* tetragonal Co4 Ga5 Rh1(110) [P4/mmm], 4.1 Å thick film: PBEsol workfunction 4.81 eV
* monoclinic Sb2 Ti8 Zn1 [C2/m]: LDA (remark: doubtful: it includes the strain energy of another functional's geometry) E_f -0.27 eV/atom
* monoclinic B4 Mo2 Zr1 [C2/m], tungsten-for-molybdenum substitution (W_Mo), 1 of 10 replaced: r²SCAN+SOC mean density of states in a window of roughly ±0.4 eV centred on E_F 0.338 states/eV per atom
* tetragonal Ge2 Mn1 Sc2(100) [P4/mbm], 6.5 Å thick film: r²SCAN+rVV10 (remark: not the ground state) magnetic moment 0.83 μB per atom
* trigonal ordered Ga₀.₂₅Al₀.₇₅Sb [P3m1], neutral antimony-on-gallium antisite (Sb_Ga), 32-atom supercell: HSE06 calculated largest eigenvalue gap in the neighborhood of the Fermi level 0.394 eV, calculated occupied-unoccupied gap 0.394 eV
* monoclinic Cd8 Mg2 S6 Se3 Te1 [Pm]: r²SCAN E_f -0.87 eV/atom
* tetragonal PtS, rhenium-for-platinum substitution (Re_Pt), 1 of 16 replaced: HSE06 (remark: doubtful: the cell's symmetry or starting geometry may have kept it from a lower structure) calculated largest eigenvalue gap in the neighborhood of the Fermi level 0.429 eV, calculated occupied-unoccupied gap 0.290 eV, total spin moment m_s of the cell 3 μ_B, maximum local spin moment 1.934 μ_B [experiment: PtS (tetragonal, B17, P42/mmc): band gap 0.64 eV (polycrystal, thermal gap, p-type)]
* HfZrSbAs [P-6m2]: PBEsol mean density of states in a window of roughly ±0.4 eV centred on E_F 0.294 states/eV per atom
* tetragonal Ag2 Al2 La1(100) [P4/nmm], 8.8 Å thick film: HSEsol mean density of states in a window of roughly ±0.2 eV centred on E_F 0.457 states/eV per atom
* monoclinic Hf4 Ni2 Pd1 Pt1 Si4 [Pm]: r²SCAN-L atomic volume 17.3 Å^3/atom
* monoclinic Ge2 Si1(001) [P2₁], H-terminated 11.7 Å slab: HLE17 EA 4.86 eV
* YZnAsO [R-3m], (11-20) surface, 9.8 Å film: LDA ionization potential 4.19 eV
* alpha-Ta₅Si₃, tin-for-tantalum substitution (Sn_Ta) (11-fold site), with 5% tin: r²SCAN a-axis lattice constant 6.545 Å, c-axis lattice parameter 11.92 Å, average distance from the dopant site to its 11 nearest neighbors 2.916 Å, ΔV_atom/V_atom 1.045 %
* rhombohedral Hf3 N7 Ti4 [R-3m], lead-for-hafnium substitution (Pb_Hf) (site 2 of 2), with 16.7% lead: PBEsol mean density of states in a window of roughly ±0.4 eV centred on E_F 0.325 states/eV per atom
* Cu1 Nb2, (001)-oriented film, with a thickness of about 9 Å: HISS calculated energy band gap 0.00 eV
* orthorhombic Ca1 Ga2 Ni1(001) [Cmcm], 17.2 Å thick film: HSE06 mean density of states in a window of roughly ±0.2 eV centred on E_F 0.390 states/eV per atom